Computed values

When the reaction O-H* + SiH4 → O-SiH3* + H2 on methylated amorphous SiO2 (a model of SiOCH), with 2.8 Si-CH3 and 1.4 OH per nm² (1.45 nm² cell, gas at 10 Pa) is calculated with transition-state theory on ωB97M-V//r2SCAN+rVV10 (remark: r2SCAN+rVV10 missed its lab check on sticking probabilities; one patch of a glass that a learned potential made; the slab may have a lower form), the log10 of the net rate per site in s⁻¹ at 150 °C, ignoring competing reactions is -15.1, the log10 of the net rate per site in s⁻¹ at 250 °C, ignoring competing reactions is -11.9, the log10 of the net rate per site in s⁻¹ at 350 °C, ignoring competing reactions is -9.6 and the log10 of the net rate per site in s⁻¹ at 450 °C, ignoring competing reactions is -8.0.
We ran transition-state theory on r2SCAN+rVV10 on the reaction O-H* + Mo(MeCp)(CO)2(NO) → O-Mo(CO)2(NO)* + MeCpH (Mo(MeCp)(CO)2(NO) = dicarbonyl(methylcyclopentadienyl)(nitrosyl)molybdenum) on β-Si3N4(0001) slab carrying 6.0 OH and 6.0 NH surface groups per nm² (1.50 nm² periodic slab, gas held at 10 Pa) (remark: this method missed its lab check on sticking probabilities; a higher saddle may lie on the way; an unconfirmed saddle; the slab has a lower form) and found that its log10 of the net rate per site in s⁻¹ at 150 °C, ignoring competing reactions is -10.2, its log10 of the net rate per site in s⁻¹ at 250 °C, ignoring competing reactions is -8.6, its log10 of the net rate per site in s⁻¹ at 350 °C, ignoring competing reactions is -7.5 and its log10 of the net rate per site in s⁻¹ at 450 °C, ignoring competing reactions is -6.7.
We ran transition-state theory on rev-vdW-DF2//r2SCAN+rVV10 on the reaction Hf(OtBu)4 → Hf(OtBu)3* + OtBu* (Hf(OtBu)4 = tetrakis(tert-butoxo)hafnium) at a full inhibitor layer of acetic acid (bound by AcOH → C2H3O2* + ½ H2; 7.6 per nm²) on bare Ru(0001) (1.57 nm² cell, gas at 10 Pa) (remark: not checked against measurements; a surface atom is drawn up, over an unknown barrier; from a constrained structure, not a true saddle; the final products' energy is unknown; the inhibitors move aside, over an unknown barrier; with estimated vibrations) and found that its log10 of the net rate per site in s⁻¹ at 150 °C, ignoring competing reactions is -90.1, its log10 of the net rate per site in s⁻¹ at 250 °C, ignoring competing reactions is -73.9 and its log10 of the net rate per site in s⁻¹ at 350 °C, ignoring competing reactions is -62.9.
We ran transition-state theory on optB88-vdW//r2SCAN+rVV10 on the reaction [C5H7O2]* + Mo(C6H6)2 → [C5H7O2]Mo(C6H6)* + C6H6 at a full inhibitor layer of acetylacetone (enol) (bound by Hacac + OH* → C5H7O2* + H2O; 3.6 per nm²) on a-Al2O3 with a surface OH coverage of 7.2 per nm² (1.11 nm² periodic slab, gas held at 10 Pa) (remark: not checked against measurements; a structure isn't fully relaxed; from a constrained structure, not a true saddle; one patch of a glass that a learned potential made; the slab has a lower form; the top may be a constrained point on the way into the layer; the true top may be higher; with estimated vibrations) and found that its log10 of the net rate per site in s⁻¹ at 150 °C, ignoring competing reactions is -10.6, its log10 of the net rate per site in s⁻¹ at 250 °C, ignoring competing reactions is -8.4 and its log10 of the net rate per site in s⁻¹ at 350 °C, ignoring competing reactions is -6.9.
We ran transition-state theory on optB88-vdW//r2SCAN+rVV10 on the reaction Hf(NMe2)4 → Hf(NMe2)3* + NMe2* (with further changes of bonds; Hf(NMe2)4 = tetrakis(dimethylamido)hafnium) on monoclinic HfO2(-111) hydroxylated to 2.3 OH/nm² at terminal sites and 2.3 OH/nm² at bridging sites (1.31 nm² periodic slab, gas held at 10 Pa) (remark: r2SCAN+rVV10 missed its lab check on sticking probabilities; other bonds change too; with estimated vibrations) and found that its log10 of the net rate per site in s⁻¹ at 150 °C, ignoring competing reactions is 4.0, its log10 of the net rate per site in s⁻¹ at 250 °C, ignoring competing reactions is 4.1, its log10 of the net rate per site in s⁻¹ at 350 °C, ignoring competing reactions is 4.0 and its log10 of the net rate per site in s⁻¹ at 450 °C, ignoring competing reactions is 4.0.
We ran transition-state theory on optB88-vdW//r2SCAN+rVV10 on the reaction [C6H13S]* + Hf(NMe2)4 → NMe2* + [C6H13S]Hf(NMe2)3 (Hf(NMe2)4 = tetrakis(dimethylamido)hafnium) at a full inhibitor layer of hexanethiol (bound by HexSH → C6H13S* + ½ H2; 6.1 per nm²), less one molecule per cell, on bare W(110) surface (1.48 nm² periodic slab, gas held at 10 Pa) (remark: not checked against measurements; from a constrained structure, not a true saddle; the final products' energy is unknown; the reference layer relaxed to a lower form; with estimated vibrations) and found that its log10 of the net rate per site in s⁻¹ at 150 °C, ignoring competing reactions is -79.2, its log10 of the net rate per site in s⁻¹ at 250 °C, ignoring competing reactions is -65.4 and its log10 of the net rate per site in s⁻¹ at 350 °C, ignoring competing reactions is -55.9.
When the reaction HfCl4 → HfCl3* + Cl* at a full inhibitor layer of acetylacetone (enol) (bound by Hacac → C5H7O2* + ½ H2; 3.4 per nm²) on TiN (100), bare (1.78 nm² periodic slab, gas held at 10 Pa) is calculated with transition-state theory on r2SCAN+rVV10 (remark: not checked against measurements; from a constrained structure, not a true saddle; the product can fall back, so it assumes a further step that takes 1 s; with estimated vibrations), the log10 of the net rate per site in s⁻¹ at 150 °C, ignoring competing reactions is -13.7, the log10 of the net rate per site in s⁻¹ at 250 °C, ignoring competing reactions is -13.6 and the log10 of the net rate per site in s⁻¹ at 350 °C, ignoring competing reactions is -13.5.
When the reaction HfCp(NMe2)3 → Hf(C5H5)(NMe2)2* + NMe2* (HfCp(NMe2)3 = (cyclopentadienyl)tris(dimethylamido)hafnium) at a full inhibitor layer of pyridine (bound by pyridine → C5H4N* + ½ H2; 4.7 per nm²), less one molecule per cell, on bare Cu(111) surface (1.48 nm² periodic slab, gas held at 10 Pa) is calculated with transition-state theory on optB88-vdW//r2SCAN+rVV10 (remark: not checked against measurements; from a constrained structure, not a true saddle; the final products' energy is unknown; with estimated vibrations), the log10 of the net rate per site in s⁻¹ at 150 °C, ignoring competing reactions is -29.2, the log10 of the net rate per site in s⁻¹ at 250 °C, ignoring competing reactions is -24.7 and the log10 of the net rate per site in s⁻¹ at 350 °C, ignoring competing reactions is -21.6.